Calculated properties

compound  space group  system  method  result
UAsSb  P4/nmm  neutral Sb on the As site (SbAs), calculated in a cell of 24 atoms  r²SCAN  near-Fermi-level density of states (DOS, window half-width ≈ 0.4 eV) 1.057 states/eV per atom; spin polarization near the Fermi level -15.38 %; maximum local spin moment 2.063 μB
Ti6FeIn2  P-62m  W incorporated on the Ti sublattice (WTi) (13-fold site), 1 out of 18  GGA-PBEsol  near-Fermi-level density of states (DOS, window half-width ≈ 0.4 eV) 1.154 states/eV per atom
TiIrPdCu  F-43m  Ru incorporated on the Ir sublattice (RuIr), 1 out of 8  HSE  near-Fermi-level density of states (DOS, window half-width ≈ 0.4 eV) 0.198 states/eV per atom
Zr3Ti3Ge2Si  P31m  -  r²SCAN  near-Fermi-level density of states (DOS, window half-width ≈ 0.4 eV) 0.651 states/eV per atom